DFT results

Calculations on interstitial W in monoclinic HfO2 (space group P21/c) (net spin 1 μB at charge +5 and 0 μB at charge +4) with r2SCAN (remark: the spin is unsure; an unsure charge correction) yield a mass-weighted displacement ΔQ between charge states +5 and +4 of 1.86 amu^½ Å and a peak atomic displacement for the +5/+4 charge-state pair of 0.09 Å.